First-principles data

Compound, Space group, Case, Theory, Remark, Isotropic ⁹¹Zr hyperfine coupling a [MHz]
monoclinic ZrO2, P21/c, "interstitial H next to interstitial O, charge 0, spin 1/2, about C1 symmetry, nucleus: Zr with 8 O at 2.06 to 2.31 Å, 2.2 Å from the atom with the most spin", PBEsol on HSE06 geometries, this charge is never the stable one; the isotropic part is numerically unsure by about 3 MHz; the isotropic part lacks core polarization, 11.3
ordered Hf0.5Zr0.5O2, "Pc, No. 7", "C–vacancy complex (C(O)–Vac(O)), polar orthorhombic phase, Hf and Zr in alternate (001) planes, charge +3, spin 1/2, on the O site with 1 Hf and 2 Zr at a mean 2.11 Å and the O site with 2 Hf and 1 Zr at a mean 2.11 Å, about C1 symmetry, nucleus: Zr with 6 O at 2.04 to 2.28 Å and 1 C at 2.27 Å, 2.27 Å from the atom with the most spin", hybrid DFT (HSE06), the isotropic part is numerically unsure by about 3 MHz; the isotropic part lacks core polarization, 7.53